Compound, Symmetry, Functional, Phonon-limited resistivity at 300 K [μΩ cm], measured
hexagonal RhSn, P-62m, GGA-PBEsol, 6.3, -
tetragonal CaPd2As2, I4/mmm, r²SCAN, 26.6, -
ThSbSe, P4/nmm, GGA-PBEsol, 14.5, -
Ba2Au4H, P-6m2, r²SCAN, 33.9, -
hexagonal LaPtPb, P-62m, r²SCAN, 73.6, -
tetragonal LiThSb, P4/nmm, GGA-PBEsol, 52.1, -
trigonal Sc2AsCl2, P-3m1, r²SCAN, 32.3, -
orthorhombic Ti2TaB4, Pmm2, r²SCAN, 9.9, -
B27-TiB, -, GGA-PBEsol, 15.1, resistivity = 40 μΩ cm (293 K)
trigonal Mg2Ti4C3O3, P-3m1, GGA-PBEsol, 25.0, -
monoclinic Rb2Pd2TlBi, Pm, r²SCAN, 77.6, -
tetragonal NaCo2P2, I4/mmm, r²SCAN, 20.7, -
hexagonal YbInGa, P6_3mc, r²SCAN, 20.1, -
TiP-type HfAs, P6_3/mmc, r²SCAN, 36.3, -
tetragonal ScNiAl5, P4/mmm, r²SCAN, 9.7, -
Cu3In2Ga, P6/mmm, GGA-PBEsol, 9.3, -
Co3Cu2Be2Al2, I4mm, GGA-PBEsol, 6.8, -
tetragonal LiAg2, I4/mmm, r²SCAN, 4.4, -
hexagonal SrPdP, P-6m2, GGA-PBEsol, 21.7, -
tetragonal Nb3Os, P4/mmm, r²SCAN, 6.8, -
antiperovskite Ni3InN, -, r²SCAN, 25.4, -
tetragonal KGa2Al2, I4/mmm, r²SCAN, 13.6, -
rhombohedral Sr4Pt4GeP3, R3, r²SCAN, 227.6, -
hexagonal PrPd2Al3, P6/mmm, r²SCAN, 15.5, -
tetragonal AcRhIn5, P4/mmm, GGA-PBEsol, 14.9, -
hexagonal TiMoS2, P-6m2, r²SCAN, 37.9, -
CsPdPb, P21/m, r²SCAN, 62.3, -
trigonal RbC3, P-3m1, GGA-PBEsol, 12.9, -
ScPdAl5, P4/mmm, GGA-PBEsol, 11.4, -
tetragonal PtCu, P4/mmm, GGA-PBEsol, 6.8, -
tetragonal MoGeSi, P4/nmm, GGA-PBEsol, 18.5, -
tetragonal LaIrSiH, P4/nmm, r²SCAN, 43.1, -